Ni$_2$ZrSi$_2$ [Fmmm] was studied in PBEsol, where its a-axis lattice constant equals 5.278 angstrom, its cell parameter along the b axis equals 5.281 angstrom, its c-axis length equals 9.630 angstrom, its calculated density equals 6.552 g/cm³, its average nearest-neighbor distance ⟨d$_{NN}$⟩ equals 2.374 angstrom and its mean interatomic distance between zirconium and its 16 nearest neighbouring atoms equals 2.964 angstrom.
Within PBE+D3(BJ), 2H-SnS$_2$ [P$\bar{3}$m1] ((0001) in-plane biaxial strain of +2%) is found to have an a-axis lattice constant of 3.741 angstrom, a c-axis length of 5.690 angstrom, a calculated density of 4.402 g/cm³, an average nearest-neighbor distance ⟨d$_{NN}$⟩ of 2.603 angstrom, a shortest Sn nearest-neighbour distance of 2.603 angstrom and a maximum first-shell Sn–neighbour separation r$_{max}$ of 2.603 angstrom. In the lab, unstrained SnS2 (CdI2 type, P-3m1) shows a = 3.646, c = 5.88 Å. In the lab, unstrained SnS2 (berndtite, P-3m1) shows a density of 4.5 g/cm³ (synthetic).